Computed values

r2SCAN+rVV10 gives a 3-atom Ni cluster on single-layer hexagonal BN (lowest-energy structure found, unreacted with the surface) (remark: this method missed its lab check) a binding energy per atom against isolated adatoms (positive if bound) of 1.48 eV, an energy to detach one atom as an isolated adatom of 2.41 eV, an energy per atom relative to the bulk metal of 2.71 eV and a binding energy per atom against free atoms (positive if bound) of 2.14 eV.
r2SCAN-D4/SMD//B3LYP-D4 predicts that the aqueous oxidation of the Si-C bond of SiF3-CH3 (a cluster model of a low-k organosilicate) by H2O2 with F⁻ (3 further explicit waters, etchant at 1 mol/L, its parts already together, multistep oxidation) (remark: this method missed its lab check) has a Gibbs energy barrier at 25 °C (largest rise from the reactants or any minimum reached first, even off the path) of 88.2 kJ/mol and a log10 of the Eyring rate per bond in s⁻¹ (25 °C, 1 mol/L of preassociated etchant) of -2.7.
harmonic transition-state theory on r2SCAN+rVV10//rev-vdW-DF2 gives cyclo[CH2CH2CH2CH2CH2CH2]* → cyclo[CH2CH2CH2CH2CH2CH]* + H* on W(110) (remark: the same calculation in rev-vdW-DF2 missed its lab check on barriers) a log10 of the forward rate constant in s⁻¹ (200 °C) of 6.9, a log10 of the forward rate constant in s⁻¹ (300 °C) of 7.9, a log10 of the forward rate constant in s⁻¹ (400 °C) of 8.6, a log10 of the backward rate constant in s⁻¹ (300 °C, per site at unit coverages) of 2.8 and a log10 of the reaction probability per collision from the gas (300 °C) of -0.7.
LAK with a full core hole on r2SCAN geometries predicts that an O atom (neighbours Ga at 1.83 Å (which has 4 O), In at 2.09 Å (5 O), In at 2.15 Å (5 O); 3.02 Å from the defect) at an O vacancy (charge 0; the missing O was bonded to 3 In and 1 Ga; nearest metals Ga at 1.5 Å, In at 1.8 Å, In at 2.4 Å, In at 3.3 Å and Ga at 3.3 Å) in amorphous indium-gallium oxide (3:1 In:Ga) (broadening = 1 eV, energy calibrated to expt. ZnO peak) (remark: such values missed their lab check; a learned potential made the glass) has an onset of the O K-edge absorption (where the cross-section reaches 0.25 Mb) of 531.51 eV, a centroid of the O K-edge absorption (over 528 to 548 eV) of 538.27 eV, a peak energy of the O K-edge absorption (1st of 2 peaks) of 534.1 eV and a peak energy of the O K-edge absorption (2nd of 2 peaks) of 537.1 eV.